At the AM05 level, the (10-10) surface of YRh2Sn (P63/mmc) (3.8 Å film) shows a work function φ of 3.1 eV.
According to SOGGA, a (001) slab of ZrIr4Sn6 (I-42m) (thickness t = 9.6 Å) has a work function φ of 4.5 eV.
According to optB86b-vdW, a (110) slab of W8Cr (I4/mmm) (thickness t = 13.2 Å) has a work function φ of 5.1 eV.
According to BLYP, a (110) slab of MgScRhZn (F-43m) (thickness t = 11.3 Å) has a work function φ of 3.5 eV.
At the BEEF-vdW level, a (100) thin film of TiCoPtGa (approximately 10 Å thick, with In on the outermost Ga sites) shows a work function φ of 4.4 eV.
At the r²SCAN level, a (10-10) slab of ZrTi5 (P-62m) (thickness t = 17.7 Å) shows a work function φ of 3.2 eV.
According to GGA-PBEsol, a (101) slab of Lu2BiO2 (I4/mmm) (thickness t = 7.2 Å) (remark: doubtful) has a work function φ of 2.9 eV.
At the GGA-PBEsol level, a (100) slab of PdAuAgIn (I-4m2) (thickness t = 8.3 Å) shows a work function φ of 4.5 eV.
At the SOGGA level, a (010) slab of WRh2 (Pnma) (thickness t = 4.3 Å) shows a work function φ of 5.0 eV.
At the r²SCAN level, a (311) slab of Cu3Ge (copper germanide) (Pm-3m) (thickness t = 4.4 Å) shows a work function φ of 4.5 eV. When Cu3Ge (ε1, orthorhombic, Pmmn) is measured, the work function is 4.47 eV (film, epitaxial on c-plane sapphire, average, calibrated against HOPG, KPFM).
At the GGA-PBEsol level, a (10-10) slab of LiIrF6 (R-3) (thickness t = 4.5 Å) shows a work function φ of 7.4 eV.
At the GGA-PBEsol level, a (110) film of Ir2CoGe4 (about 10 Å thick (on the ordered crystal's own axes)) shows a work function φ of 4.7 eV.
According to HSE, a (110) slab of Co4AgAl5 (P4/mmm) (thickness t = 4.0 Å) has a work function φ of 4.5 eV.
At the SCAN+rVV10 level, the (0001) surface of Rh3Al4 (R-3m) (6.7 Å film) shows a work function φ of 4.5 eV.
According to GGA-PBEsol, a (001) slab of Ba3In2Ge4 (C2/m) (thickness t = 17.4 Å) has a work function φ of 3.6 eV.
According to HSE, a (111) slab of Pd6Zn2B (Fm-3m) (thickness t = 4.6 Å) (remark: doubtful) has a work function φ of 5.0 eV.
According to HSE03, a (110) thin film of GaO (gallium monoxide) (roughly 9 angstroms thick) has a work function φ of 5.2 eV.
At the r²SCAN level, a (101) thin film of ZrCo2Ni4 (roughly 11 angstroms thick, using the ordered phase's crystallographic axes, outermost nickel atoms replaced by gold) (remark: doubtful: the cell isn't fully relaxed) shows a work function φ of 4.9 eV.
According to r²SCAN, the (110) surface of Ba2SrGa (P4/mmm) (8.7 Å film) has a work function φ of 2.6 eV.
According to GGA-PBEsol, a (10-11) slab of La6AuAg2 (P-3m1) (thickness t = 8.5 Å) has a work function φ of 2.7 eV.
At the GGA-PBEsol level, a (110) slab of V9Mo2 (C2/m) (thickness t = 11.9 Å) shows a work function φ of 4.2 eV.
At the HSE level, a (110) slab of Fe3Co2Ni3 (P4mm) (thickness t = 3.4 Å) (remark: doubtful) shows a work function φ of 4.2 eV.
At the r2SCAN+rVV10 level, a (10-10) slab of YNi4GaAl2 (R-3m) (thickness t = 4.6 Å) shows a work function φ of 4.1 eV.
According to GGA-PBEsol, a (110) slab of Zr2InAl (Pmmm) (thickness t = 10.0 Å) has a work function φ of 4.2 eV.
At the optB88-vdW level, a (110) slab of Ba2GaSn6 (Fm-3m) (thickness t = 10.8 Å) (remark: doubtful: the cell's symmetry or starting geometry may have kept it from a lower structure) shows a work function φ of 3.7 eV.
According to GGA-PBEsol, a (100) slab of MoAl (P4/nmm) (thickness t = 6.4 Å) has a work function φ of 4.2 eV.
At the HSE level, a (110) film of MgSc3Pd2 (about 12 Å thick, with Li for the outermost Mg) shows a work function φ of 3.4 eV.
At the HSE06+D3(BJ) level, a 2D slab of Nb2CSe2 (P-3m1) (1 ML) (remark: doubtful) shows a work function φ of 5.2 eV.
According to HSE12, a (10-10) slab of La6AlSb2 (P-62m) (thickness t = 22.0 Å) has a work function φ of 2.7 eV.
At the r²SCAN level, substitutional Te on the As site (TeAs) in a sheet of GeAsSe (on 1 of 12 sublattice sites) (remark: doubtful) shows a work function φ of 4.0 eV.
At the GGA-PBEsol level, a (010) thin film of Mg2PtAg3O6 (film thickness ca. 14 Å, Miller–Bravais indices {11-20} in the underlying hexagonal lattice) shows a work function φ of 4.8 eV.
At the HSE level, a (10-11) thin film of LaZn2As2 (roughly 10 angstroms thick, using the ordered phase's crystallographic axes, outermost zinc atoms replaced by gallium) shows a work function φ of 3.5 eV.